| crystal | symmetry | method | shear modulus [GPa] | Young's modulus [GPa] |
|---|---|---|---|---|
| AsNaNiO4 | R-3 | PBEsol | 34 | 89 |